With r2SCAN+rVV10 with HSE06 band edges, we obtain for P4mm PbTiO3(100) on C2/m BiSe2(100) a valence offset (film less substrate) of -1.30 eV and a conduction offset (film less substrate) of 0.84 eV.

With r2SCAN+rVV10 with HSE06 band edges, we obtain for P63mc BeO(0001)A on Pnma YScO3(110) a valence offset (film less substrate) of -0.77 eV and a conduction offset (film less substrate) of 2.53 eV.

With DFT-HSE06, we obtain for tetragonal ZnSnP₂ (101) covered by tetragonal MgSiAs₂ (101), coincidence cell 2 (remark: not checked against measurements) a valence offset (film less substrate) of -0.13 eV and a conduction offset (film less substrate) of -0.10 eV.

With DFT-HSE06, we obtain for I-42d AgInTe2(001) on F-43m InSb(100), fit 2 (remark: not checked against measurements) a valence offset (film less substrate) of -0.15 eV.

Calculations on R-3m Ge4As2Te7(0001) on Fm-3m PbF2(111) with r2SCAN+rVV10 with HSE06 band edges yield a valence offset (film less substrate) of 3.12 eV and a conduction offset (film less substrate) of -2.08 eV.

With r2SCAN+rVV10 with HSE06 band edges, we obtain for zinc-blende ZnTe (110) covered by cubic PbSe (110) (remark: this method missed its lab check) a valence offset (film less substrate) of 0.11 eV and a conduction offset (film less substrate) of -1.77 eV.

With r2SCAN+rVV10 with HSE06 band edges, we obtain for tetragonal HfO₂ (001) covered by orthorhombic Ca₂Si (001) a valence offset (film less substrate) of 5.11 eV and a conduction offset (film less substrate) of -0.52 eV.

Calculations on hexagonal ZnS (0001)A [4H polytype] covered by rhombohedral NaErS₂ (0001) with r2SCAN+rVV10 with HSE06 band edges (remark: 4f levels left out) yield a valence offset (film less substrate) of -0.16 eV and a conduction offset (film less substrate) of -0.47 eV.

Calculations on I-42d CdSnAs2(100) on F-43m InAs(100), fit 3 with r2SCAN+rVV10 (remark: not checked against measurements) yield a valence offset (film less substrate) of 0.02 eV and a conduction offset (film less substrate) of 0.00 eV.

Calculations on ilmenite-type CaSnO₃ (0001) covered by trigonal GeO₂ (10-10) with r2SCAN+rVV10 with HSE06 band edges yield a valence offset (film less substrate) of -0.01 eV and a conduction offset (film less substrate) of 0.63 eV.

With r2SCAN+rVV10 with HSE06 band edges, we obtain for orthorhombic PdSe₂ (001) covered by cubic PtP₂ (100) a valence offset (film less substrate) of -0.57 eV and a conduction offset (film less substrate) of 0.56 eV.

Calculations on F-43m SiGe(110) on I-42d ZnSiAs2(110) with DFT-HSE06 (remark: not checked against measurements) yield a valence offset (film less substrate) of 0.50 eV and a conduction offset (film less substrate) of -0.16 eV.